BeSiAsP in Cc / perturbation theory (r2SCAN) / ε_inf specified in the AMSET settings: 9.2